DFT results

With r²SCAN+D3(BJ)-ATM, we obtain for a neutral N interstitial in Y3Al4Ge2 (P31m) (27-atom cell) a DOS within ~0.4 eV of E_F of 0.333 states/eV per atom.
With hybrid DFT (HSE06), we obtain for the point defect Ti_V (site 1 of 5) in V₁₁Ru (C2/m) (site fraction 1/22) a DOS within ~0.4 eV of E_F of 0.986 states/eV per atom.
With vdW-DF3-opt2, we obtain for ordered AlP₀.₅As₀.₅ (P4/mmm) a DOS within ~0.4 eV of E_F of 0.354 states/eV per atom.
Calculations on Ag₈Cu₈PO₁₁ (C222) with DFT (r2SCAN) (remark: doubtful: the cells may be in different spin or electronic states, so their differences needn't come from the stated change) yield a DOS within ~0.4 eV of E_F of 0.311 states/eV per atom.
Calculations on the point defect Cu_In (6-fold site) in In₃Se₄ (R-3m) (site fraction 1/12) with rVV10 (remark: doubtful) yield a DOS within ~0.4 eV of E_F of 0.178 states/eV per atom.
Calculations on In₄Sn₂GaBi (P-4m2) with DFT (LDA) yield a DOS within ~0.4 eV of E_F of 0.483 states/eV per atom.
Calculations on ordered Ge₁.₅Si₁.₅C₂ (Imm2) with DFT (PBEsol) (remark: doubtful: it relaxed to a cell whose proportions differ from the given one's by over 8%) yield a DOS within ~0.4 eV of E_F of 0.151 states/eV per atom.
With DFT (PBEsol), we obtain for Bi substituting for V in CV2 (P-3m1) (1 in 18) a DOS within ~0.4 eV of E_F of 0.568 states/eV per atom.
With r²SCAN+SOC, we obtain for HfTaGe (I4/mmm) a DOS within ~0.4 eV of E_F of 0.422 states/eV per atom.
Calculations on Y₄AlS₃ (Cmmm) with DFT (PBEsol) yield a DOS within ~0.4 eV of E_F of 0.384 states/eV per atom.
With DFT (PBEsol), we obtain for the point defect Ta_Hf in Hf₂Co₃NiSi₄ (P-4m2) (site fraction 1/8) a DOS within ~0.4 eV of E_F of 0.579 states/eV per atom, a degree of spin polarisation around E_F of 0.72 % and a highest spin magnetic moment among all atomic sites of 0.383 μ_B.
Calculations on Sr substituting for Ba (site 2 of 3) in Ba5La3S8 (R-3m) (1 in 10) with DFT (PBEsol) yield a DOS within ~0.4 eV of E_F of 0.333 states/eV per atom.